- Mo<sub>3</sub>V<sub>5</sub> (space group P4/mmm): TPSS density of states within about 0.2 eV of the Fermi energy 1.056 states/eV per atom
- Hf2Ti3CN4 (space group I4mm), -3% biaxial strain in the (110) plane: GGA-PBEsol density of states within about 0.2 eV of the Fermi energy 0.327 states/eV per atom, elastic strain energy 42.98 meV/atom, average in-plane stress (σ<sub>xx</sub> + σ<sub>yy</sub>)/2 (tensile > 0) -23.67 GPa
- NiAs-type IrSn (space group P63/mmc), +0.75% biaxial strain in the (11-20) plane: BEEF-vdW density of states within about 0.2 eV of the Fermi energy 0.410 states/eV per atom, mean Fermi velocity ⟨v<sub>F</sub>⟩ 7.396 10⁵ m/s, elastic strain energy 1.387 meV/atom, average in-plane stress (σ<sub>xx</sub> + σ<sub>yy</sub>)/2 (tensile > 0) 1.429 GPa
- GaFeMnV (space group F-43m), +3.6% uniaxial strain along [111]: MS-B86bl (remark: doubtful) density of states within about 0.2 eV of the Fermi energy 0.589 states/eV per atom, mean Fermi velocity ⟨v<sub>F</sub>⟩ 1.941 10⁵ m/s, spin polarization P close to the Fermi level -93.24 %, largest local magnetic moment (spin contribution) 1.331 μ_B